First-principles data

r2SCAN run on Pd17In4Se4 [I4/m] finished: elastic constant (C16) = 4.7 GPa
r2SCAN run on YRu2GeSi [I4mm] finished: elastic constant (C11) = 264 GPa, elastic constant (C12) = 117 GPa, elastic constant (C13) = 98.6 GPa, elastic constant (C33) = 226 GPa, elastic constant (C44) = 68.8 GPa, elastic constant (C66) = 110 GPa